Calculated properties

1. Ir7PtBi6Sb3S7 in R3: r2SCAN+rVV10 net magnetization 0.00 μB per atom